First-principles data

the RPA on the spins' coupling (on r2SCAN+U's orbitals) gives LaNdMn2As2Te2 (space group Pmm2) a FM stabilisation energy in the random-phase approximation (RPA) of -267 meV per magnetic atom.
the RPA on the spins' coupling (on r2SCAN+U's orbitals) predicts that Li6Mn2ON2S (space group P4mm) has a FM stabilisation energy in the random-phase approximation (RPA) of -914 meV per magnetic atom.
the RPA on the spins' coupling (on r2SCAN+U's orbitals) predicts that Al2Mo4O9 (space group P-3) has a FM stabilisation energy in the random-phase approximation (RPA) of -680 meV per magnetic atom.
the RPA on the spins' coupling (on r2SCAN+U's orbitals) gives Cu3Cr2F17 (space group C2/m) a FM stabilisation energy in the random-phase approximation (RPA) of -87 meV per magnetic atom and a RPA energy of the ferromagnetic state relative to the most stable antiparallel order of 87 meV per magnetic atom.
the RPA on the spins' coupling (on r2SCAN+U's orbitals) gives Cr3BO6 (space group Pnma) a FM stabilisation energy in the random-phase approximation (RPA) of -25 meV per magnetic atom.
the RPA on the spins' coupling (on r2SCAN+U's orbitals) predicts that La2NiMnO6 (space group P-1) has a FM stabilisation energy in the random-phase approximation (RPA) of -61 meV per magnetic atom.
the RPA on the spins' coupling (on r2SCAN+U's orbitals) predicts that NiAl2Cl8 (space group C2/c) (remark: too small to rank the orders) has a FM stabilisation energy in the random-phase approximation (RPA) of 0.0 meV per magnetic atom.
the RPA on the spins' coupling (on r2SCAN+U's orbitals) predicts that SrLaFe2HO5 (space group P4/mmm) has a FM stabilisation energy in the random-phase approximation (RPA) of -315 meV per magnetic atom.